Simulation summary

Q: What does r2SCAN+rVV10 give for the reaction SiH3CH3(g) → SiH2CH3* + H* (dissociative adsorption; SiH2CH3 goes to the Ge atom and H to the Si atom) at the two atoms of one dimer (bare Si and bare Ge) on clean Si(001)-(2×1) surface (2.36 nm² surface cell) (remark: this method missed its lab check on barriers)?
A: The Ea from the adsorbed state is 0.42 eV, the saddle-point energy relative to the separated reactants is -0.24 eV, the reverse barrier is 1.81 eV and the overall barrier height, largest energy difference between any state and a later, higher one is 0.42 eV.